First-principles data

At the r2SCAN level, C in Si(001) under +2.4% strain exposed to Sb at Δμ_Sb = −0.42 eV shows an E_surf of 0.708 J/m^2, a Δμ at which the surface clears of -1.13 eV, a mean value of the surface stress of 0.0752 N/m and a phase-boundary distance of 0.68 eV.